Re3As7 (#229)
functional: DFT-r2SCAN
highest phonon energy: 34 meV